Cu2CrSe4 [Ama2] by mBEEF → DOS near EF (about ±0.4 eV) 0.553 states/eV per atom, DOS spin polarization near EF 30.87 %, highest spin magnetic moment among all atomic sites 2.273 Bohr magnetons
NiGe2 [C2/m] by HSE06 (remark: doubtful: it includes the strain energy of another functional's geometry) → formation energy per atom -0.1 eV per atom
cassiterite (SnO2), uniaxial [110] strain of +0.8% by PET-MAD-S 1.6 (machine-learned potential) → strain energy 0.827 meV atom⁻¹, uniaxial stress (tension positive) 2.737 GPa
Rb2SbSeCl5 [I4mm] by r2SCAN → theoretical smallest direct gap 0.257 eV
LaMoN3 [P21/m], +2% biaxial (001) strain at constant perpendicular cell length by LAK → theoretical smallest direct gap 1.786 eV
Hf2Ru2SiGe3 [Amm2], lattice parameters set to Hf2Ni2SiGe3 values by HSE12s+SOC → theoretical Eg 0.0 eV
AuPbBi [P3m1], +1% biaxial strain in the (0001) plane by r2SCAN → lattice parameter along the a axis 4.526 angstrom, c-axis length 5.039 angstrom, ρ_calc 11.39 g/cm^3, average distance from each atom to its closest neighbor 2.869 angstrom, shortest center-to-vertex distance in the Au coordination polyhedron 2.832 angstrom, first-shell Au bond distance (max.) 2.944 angstrom
CuSnF6 [I4/m] by SevenNet-l3i5 (machine-learned potential) → lowest ω_opt(Γ) (< 0 if imaginary) -42.52 cm⁻¹
C6N6O3 [P21], external pressure of 2 GPa by rVV10 → me* 2.12 m_e
Cu2CdO4 [I41/a] by HSE06 → atomic volume 11 Å3/atom
Y3Sc3Al2N8 [R3m], uniaxial [1-100] strain of -0.75% by PET-OMAD-S (machine-learned potential) → strain energy 0.588 meV atom⁻¹, uniaxial stress (tension positive) -2.209 GPa
Eu2Rh2Al8SiGe3 [I4mm], external pressure of 8 GPa by PBEsol → DOS near EF (about ±0.4 eV) 0.569 states/eV per atom, highest spin magnetic moment among all atomic sites 6.501 Bohr magnetons